BaTeF6 [P2_1/c]; r2SCAN; B/G ratio: 1.84; longitudinal sound velocity: 3.44 km s⁻¹; transverse sound velocity: 1.93 km s⁻¹; mean sound velocity vm: 2.15 km s⁻¹; θ_Debye: 255 K; theoretical minimum κL: 0.64 W/mK
intermetallic YbZnPb [P6_3mc]; r2SCAN (remark: metallic, and in good metals electrons carry most of the heat); B/G ratio: 1.54; longitudinal sound velocity: 3.07 km s⁻¹; transverse sound velocity: 1.81 km s⁻¹; mean sound velocity vm: 2.01 km s⁻¹; θ_Debye: 207 K; theoretical minimum κL: 0.45 W/mK
intermetallic Ta2V2Mo3 [C2/m]; r2SCAN (remark: metallic, and in good metals electrons carry most of the heat); B/G ratio: 3.42; longitudinal sound velocity: 5.25 km s⁻¹; transverse sound velocity: 2.41 km s⁻¹; mean sound velocity vm: 2.71 km s⁻¹; θ_Debye: 324 K; theoretical minimum κL: 0.90 W/mK
Cu3VTe2Se2 [Cmm2]; r2SCAN; B/G ratio: 1.66; longitudinal sound velocity: 3.42 km s⁻¹; transverse sound velocity: 1.98 km s⁻¹; mean sound velocity vm: 2.20 km s⁻¹; θ_Debye: 227 K; theoretical minimum κL: 0.50 W/mK
SrLaSbTe [R3m]; r²SCAN+rVV10; B/G ratio: 1.63; longitudinal sound velocity: 3.82 km s⁻¹; transverse sound velocity: 2.22 km s⁻¹; mean sound velocity vm: 2.47 km s⁻¹; θ_Debye: 222 K; theoretical minimum κL: 0.42 W/mK
intermetallic MgAg4Au4 [I4/mmm]; r2SCAN (remark: metallic, and in good metals electrons carry most of the heat); B/G ratio: 4.14; longitudinal sound velocity: 3.43 km s⁻¹; transverse sound velocity: 1.46 km s⁻¹; mean sound velocity vm: 1.65 km s⁻¹; θ_Debye: 190 K; theoretical minimum κL: 0.53 W/mK
intermetallic ScMg5Rh6 [Cmmm]; r2SCAN (remark: metallic, and in good metals electrons carry most of the heat); B/G ratio: 1.99; longitudinal sound velocity: 5.51 km s⁻¹; transverse sound velocity: 3.02 km s⁻¹; mean sound velocity vm: 3.37 km s⁻¹; θ_Debye: 407 K; theoretical minimum κL: 1.1 W/mK
RhAsP [P2_1/c]; r2SCAN; B/G ratio: 1.57; longitudinal sound velocity: 6.48 km s⁻¹; transverse sound velocity: 3.81 km s⁻¹; mean sound velocity vm: 4.22 km s⁻¹; θ_Debye: 496 K; theoretical minimum κL: 1.2 W/mK
intermetallic Y4Pd3Ag [Pmm2]; r2SCAN (remark: metallic, and in good metals electrons carry most of the heat); B/G ratio: 3.20; longitudinal sound velocity: 4.07 km s⁻¹; transverse sound velocity: 1.91 km s⁻¹; mean sound velocity vm: 2.15 km s⁻¹; θ_Debye: 226 K; theoretical minimum κL: 0.54 W/mK
intermetallic Sr2PdPtZn [Imm2]; r2SCAN (remark: metallic, and in good metals electrons carry most of the heat); B/G ratio: 2.25; longitudinal sound velocity: 3.63 km s⁻¹; transverse sound velocity: 1.92 km s⁻¹; mean sound velocity vm: 2.15 km s⁻¹; θ_Debye: 222 K; theoretical minimum κL: 0.50 W/mK
C3H9N9O2 [P21]; r²SCAN+rVV10; B/G ratio: 2.98; longitudinal sound velocity: 4.20 km s⁻¹; transverse sound velocity: 2.02 km s⁻¹; mean sound velocity vm: 2.27 km s⁻¹; θ_Debye: 331 K; theoretical minimum κL: 1.1 W/mK
Sc6Si2SeS3 [C2/m]; r2SCAN (remark: metallic, and in good metals electrons carry most of the heat); B/G ratio: 1.48; longitudinal sound velocity: 6.87 km s⁻¹; transverse sound velocity: 4.09 km s⁻¹; mean sound velocity vm: 4.53 km s⁻¹; θ_Debye: 504 K; theoretical minimum κL: 1.2 W/mK
chromium tantalum selenide (CrTa4Se4) [Pbam]; r²SCAN+rVV10 (remark: metallic, and in good metals electrons carry most of the heat); B/G ratio: 1.57; longitudinal sound velocity: 2.74 km s⁻¹; transverse sound velocity: 1.61 km s⁻¹; mean sound velocity vm: 1.79 km s⁻¹; θ_Debye: 189 K; theoretical minimum κL: 0.42 W/mK
C8H16Cl2S2Se [C2/c]; r²SCAN+rVV10; B/G ratio: 1.97; longitudinal sound velocity: 3.55 km s⁻¹; transverse sound velocity: 1.95 km s⁻¹; mean sound velocity vm: 2.17 km s⁻¹; θ_Debye: 299 K; theoretical minimum κL: 0.88 W/mK
C14H18Cl2N2O2 [P-1]; r²SCAN+rVV10; B/G ratio: 2.02; longitudinal sound velocity: 4.26 km s⁻¹; transverse sound velocity: 2.33 km s⁻¹; mean sound velocity vm: 2.59 km s⁻¹; θ_Debye: 370 K; theoretical minimum κL: 1.1 W/mK
Na3MgHP2O8 [P-1]; r2SCAN; B/G ratio: 1.72; longitudinal sound velocity: 6.95 km s⁻¹; transverse sound velocity: 3.98 km s⁻¹; mean sound velocity vm: 4.42 km s⁻¹; θ_Debye: 596 K; theoretical minimum κL: 1.7 W/mK
CaCr2(PO4)2 [P-1]; r²SCAN+U; B/G ratio: 2.05; longitudinal sound velocity: 6.24 km s⁻¹; transverse sound velocity: 3.39 km s⁻¹; mean sound velocity vm: 3.78 km s⁻¹; θ_Debye: 488 K; theoretical minimum κL: 1.4 W/mK
intermetallic Sr2Ir3ZnGa4 [P-4m2]; r2SCAN (remark: metallic, and in good metals electrons carry most of the heat); B/G ratio: 3.47; longitudinal sound velocity: 3.96 km s⁻¹; transverse sound velocity: 1.81 km s⁻¹; mean sound velocity vm: 2.04 km s⁻¹; θ_Debye: 226 K; theoretical minimum κL: 0.59 W/mK
La2Pd2AsPO2 [P4mm]; r2SCAN (remark: metallic, and in good metals electrons carry most of the heat); B/G ratio: 2.25; longitudinal sound velocity: 4.58 km s⁻¹; transverse sound velocity: 2.42 km s⁻¹; mean sound velocity vm: 2.70 km s⁻¹; θ_Debye: 305 K; theoretical minimum κL: 0.75 W/mK
intermetallic Y4Ru2Zn [R-3m]; r2SCAN (remark: metallic, and in good metals electrons carry most of the heat); B/G ratio: 3.05; longitudinal sound velocity: 4.29 km s⁻¹; transverse sound velocity: 2.05 km s⁻¹; mean sound velocity vm: 2.31 km s⁻¹; θ_Debye: 242 K; theoretical minimum κL: 0.58 W/mK
intermetallic BaIr2In5 [Immm]; r2SCAN (remark: metallic, and in good metals electrons carry most of the heat); B/G ratio: 2.18; longitudinal sound velocity: 3.28 km s⁻¹; transverse sound velocity: 1.75 km s⁻¹; mean sound velocity vm: 1.95 km s⁻¹; θ_Debye: 201 K; theoretical minimum κL: 0.45 W/mK
intermetallic Ca3Pt4Al4 [I-43m]; r2SCAN (remark: metallic, and in good metals electrons carry most of the heat); B/G ratio: 4.34; longitudinal sound velocity: 3.96 km s⁻¹; transverse sound velocity: 1.66 km s⁻¹; mean sound velocity vm: 1.88 km s⁻¹; θ_Debye: 204 K; theoretical minimum κL: 0.54 W/mK
Sc4GaSe2S [P2/m]; r2SCAN (remark: metallic, and in good metals electrons carry most of the heat); B/G ratio: 1.63; longitudinal sound velocity: 5.76 km s⁻¹; transverse sound velocity: 3.35 km s⁻¹; mean sound velocity vm: 3.71 km s⁻¹; θ_Debye: 407 K; theoretical minimum κL: 0.94 W/mK
HfBe [Cmcm]; r2SCAN (remark: metallic, and in good metals electrons carry most of the heat); B/G ratio: 1.60; longitudinal sound velocity: 4.72 km s⁻¹; transverse sound velocity: 2.76 km s⁻¹; mean sound velocity vm: 3.06 km s⁻¹; θ_Debye: 365 K; theoretical minimum κL: 0.92 W/mK
NASICON-type AgTi2(PO4)3; r2SCAN; B/G ratio: 2.42; longitudinal sound velocity: 7.87 km s⁻¹; transverse sound velocity: 4.06 km s⁻¹; mean sound velocity vm: 4.55 km s⁻¹; θ_Debye: 577 K; theoretical minimum κL: 1.6 W/mK
intermetallic Fe4PtAl5 [P4/mmm]; r2SCAN (remark: metallic, and in good metals electrons carry most of the heat); B/G ratio: 1.53; longitudinal sound velocity: 5.60 km s⁻¹; transverse sound velocity: 3.31 km s⁻¹; mean sound velocity vm: 3.67 km s⁻¹; θ_Debye: 468 K; theoretical minimum κL: 1.2 W/mK
intermetallic LaFe6Sn6 [P6/mmm]; r2SCAN (remark: metallic, and in good metals electrons carry most of the heat); B/G ratio: 1.71; longitudinal sound velocity: 4.50 km s⁻¹; transverse sound velocity: 2.58 km s⁻¹; mean sound velocity vm: 2.87 km s⁻¹; θ_Debye: 324 K; theoretical minimum κL: 0.78 W/mK
Ca3Au4In2Ga2 [P-3m1]; r2SCAN (remark: metallic, and in good metals electrons carry most of the heat); B/G ratio: 2.69; longitudinal sound velocity: 3.32 km s⁻¹; transverse sound velocity: 1.66 km s⁻¹; mean sound velocity vm: 1.86 km s⁻¹; θ_Debye: 195 K; theoretical minimum κL: 0.46 W/mK
Sc2Co2Si2C [C2/m]; r2SCAN (remark: metallic, and in good metals electrons carry most of the heat); B/G ratio: 1.74; longitudinal sound velocity: 7.53 km s⁻¹; transverse sound velocity: 4.29 km s⁻¹; mean sound velocity vm: 4.77 km s⁻¹; θ_Debye: 597 K; theoretical minimum κL: 1.6 W/mK
Mg2GeO4 [Fddd]; r2SCAN; B/G ratio: 2.16; longitudinal sound velocity: 7.04 km s⁻¹; transverse sound velocity: 3.76 km s⁻¹; mean sound velocity vm: 4.20 km s⁻¹; θ_Debye: 561 K; theoretical minimum κL: 1.6 W/mK [expt.: Mg2GeO4 (olivine structure, Pnma): longitudinal speed of sound 7.31 km/s (polycrystal, bulk density 4.038 g/cm3), transverse speed of sound 4.4 km/s (polycrystal, bulk density 4.028 g/cm3)]
BaSrAg2Te2F2 [P4mm]; r2SCAN; B/G ratio: 2.43; longitudinal sound velocity: 3.44 km s⁻¹; transverse sound velocity: 1.77 km s⁻¹; mean sound velocity vm: 1.98 km s⁻¹; θ_Debye: 205 K; theoretical minimum κL: 0.47 W/mK
intermetallic PdBe12 [I4/mmm]; r2SCAN (remark: metallic, and in good metals electrons carry most of the heat); B/G ratio: 1.66; longitudinal sound velocity: 8.49 km s⁻¹; transverse sound velocity: 4.91 km s⁻¹; mean sound velocity vm: 5.45 km s⁻¹; θ_Debye: 796 K; theoretical minimum κL: 2.5 W/mK